Task: estimate the DFT (LDA) result for La2TiFeO6 (P4/mmm).
Answer: density 7.155 g/cm3, average nearest-neighbor distance ⟨dNN⟩ 2.036 Å, lattice parameter along the a axis 3.834 Å, unit-cell parameter c 7.538 Å and mean distance between the iron site and the 6 closest atoms 1.900 Å